[r2SCAN+rVV10] P42/mnm MgF2(100) on Pm-3m SrMnO3(110): work of separation = 1.61 J/m², shortest distance across = 1.96 Å, interface dipole = 1.06 eV